First-principles data

1. tetragonal NiCo2Ga3 (space group P4/mmm): PET-OMat-S (machine-learned potential) bulk modulus 164 GPa
2. rhombohedral Li4ZnN2 (space group R-3m): PBEsol bulk modulus 69 GPa
3. cubic NbRuCuAl (space group F-43m): HSE06 bulk modulus 202 GPa
4. tetragonal BeCd3Se4 (space group I-42m): N12 bulk modulus 56 GPa